Task: estimate the DFT-PBEsol result for VW [Pm-3m].
Answer: D$_{calc}$ 13.75 g/cm3, average nearest-neighbour interatomic distance 2.641 Å, V–neighbour distance averaged over the 8 closest atoms 2.641 Å and W–neighbour distance averaged over the 8 closest atoms 2.641 Å

Q: What does DFT-PBEsol give for Mo$_3$Al$_5$ [P4/mmm]?
A: The D$_{calc}$ is 5.869 g/cm3, the average nearest-neighbour interatomic distance is 2.682 Å, the unit cell dimension a is 3.793 Å, the lattice parameter c is 8.313 Å and the mean distance between the molybdenum site and the 12 closest atoms is 2.768 Å.

Q: What does DFT-PBEsol give for L21 HfPd$_2$Ga?
A: The D$_{calc}$ is 12.05 g/cm3, the average nearest-neighbour interatomic distance is 2.743 Å, the unit cell dimension a is 6.335 Å and the mean distance between the gallium site and the 8 closest atoms is 2.743 Å.

Q: What does DFT-PBEsol give for half-Heusler HfPtGe (uniaxially strained by +1.6% along [001])?
A: The D$_{calc}$ is 12.92 g/cm3, the average nearest-neighbour interatomic distance is 2.651 Å, the shortest Pt–neighbor distance in the first coordination shell is 2.651 Å, the maximum distance from Pt to its first-shell neighbors is 2.651 Å and the ⟨ε$_⊥$⟩ is -0.584 %.